KEuPdO3 [C2/m] | DFT-PBEsol | smallest interatomic separation 1.961 angstrom
CrRh6Sn [P4/mmm], point defect Pb(Sn), substitution level 1/4 | DFT-PBEsol | D(E) averaged from about 0.4 eV below to about 0.4 eV above E_F 0.873 states/eV per atom | spin polarization ratio near the Fermi energy 12.60 % | total magnetic moment per cell 2.136 μ_B | maximum local spin moment 0.974 μ_B
CaHgSn, (10-10) film, ~8 Å thick, outermost Hg replaced by Cd | HISS+SOC | workfunction 4.13 eV
YScN2 [C2/m], neutral point defect Sc(i), pure-element reservoirs, 32-atom supercell | DFT (LDA) (remark: doubtful: it includes the strain energy of another functional's geometry) | formation energy 3.48 eV
W3CrB4 [P1] | OFR2 | D(E) averaged from about 0.4 eV below to about 0.4 eV above E_F 0.456 states/eV per atom
rock-salt InP [Fm-3m], S substituting for P, 1 in 16 | SG4 | substitution energy -1.31 eV
V2P [Pnma] | rSCAN | D(E) averaged from about 0.4 eV below to about 0.4 eV above E_F 0.758 states/eV per atom
LiPoO2Br [P2_1/m], (001)-oriented surface, 21.5-Å-thick slab | HISS | computed energy band gap 3.17 eV
HfPtNiIn [F-43m], (110) surface, 9.0 Å film | DFT-PBEsol | computed energy band gap 0.00 eV
K2HgCl4 [C2/m] | DFT-PBEsol (remark: doubtful) | direction-averaged hole mass m_h (harmonic mean) 1.459 m_e
AlTaSe2S2 [P-1] | rev-vdW-DF2 (remark: doubtful: the cell and its end members may not have kept one structure) | ΔH_mix relative to AlTaS4 (P2/m) and AlTaSe4 (P2/m) 4.774 meV/atom
ordered Al0.8Ga0.2P0.6As0.4 [Cm], (010)-oriented surface, 5.9-Å-thick slab | DFT-HSE06 | computed energy band gap 1.01 eV
CaHf2Ni9 [C2/m], Pt substituting for Ni (site 2 of 3), 1 in 27 | r2SCAN+rVV10 (remark: doubtful) | total magnetic moment per cell 3.946 μ_B
ordered Sn0.5Si3Ge2.5C [P1], neutral point defect V(C) (next to 3 Si and 1 Sn), 28-atom supercell | DFT-r2SCAN | D(E) averaged from about 0.4 eV below to about 0.4 eV above E_F 0.182 states/eV per atom
BaVNiAs2 [I-4m2], (100)-oriented surface, 5.9-Å-thick slab | DFT-PBEsol | surface energy 1.28 J m-2
MgMnPt2 [P4/mmm], point defect Mo(Mn), substitution level 1/8 | BLYP (remark: not the ground state) | D(E) averaged from about 0.4 eV below to about 0.4 eV above E_F 0.496 states/eV per atom | spin polarization ratio near the Fermi energy -3.17 % | total magnetic moment per cell 32.21 μ_B | maximum local spin moment 3.813 μ_B